First-principles data

Within r2SCAN meta-GGA, Mg4Pd2In5 (P2/m) is found to have an absorption of a small sphere in water (400 to 700 nm) of 9.8 μm²/μm³ and an absorption of a small sphere in water (700 to 1350 nm) of 1.9 μm²/μm³.

Within r2SCAN meta-GGA, Np2N3 (Ia-3) is found to have an absorption of a small sphere in water (400 to 700 nm) of 10 μm²/μm³ and an absorption of a small sphere in water (700 to 1350 nm) of 7.5 μm²/μm³.

LaPdGaAl2 (Imm2) was studied in r2SCAN meta-GGA, where its absorption of a small sphere in water (400 to 700 nm) equals 17 μm²/μm³ and its absorption of a small sphere in water (700 to 1350 nm) equals 5.2 μm²/μm³.

hexagonal V₂CSb (P6₃/mmc, No. 194) was studied in r2SCAN meta-GGA, where its absorption of a small sphere in water (400 to 700 nm) equals 16 μm²/μm³ and its absorption of a small sphere in water (700 to 1350 nm) equals 4.3 μm²/μm³.

ScPdAg (Cmcm) was studied in r2SCAN meta-GGA, where its absorption of a small sphere in water (400 to 700 nm) equals 20 μm²/μm³ and its absorption of a small sphere in water (700 to 1350 nm) equals 6.4 μm²/μm³.

Within r2SCAN meta-GGA, tetragonal PdNiSrAs₂ (I4̄m2, No. 119) is found to have an absorption of a small sphere in water (400 to 700 nm) of 25 μm²/μm³ and an absorption of a small sphere in water (700 to 1350 nm) of 8.0 μm²/μm³.

Within r2SCAN meta-GGA, tetragonal Ru₂MoV₃ (P4/mmm, No. 123) is found to have an absorption of a small sphere in water (400 to 700 nm) of 7.3 μm²/μm³ and an absorption of a small sphere in water (700 to 1350 nm) of 3.1 μm²/μm³.

Ti2PdAuAl2 (P-6m2) was studied in r2SCAN meta-GGA, where its absorption of a small sphere in water (400 to 700 nm) equals 18 μm²/μm³ and its absorption of a small sphere in water (700 to 1350 nm) equals 5.0 μm²/μm³.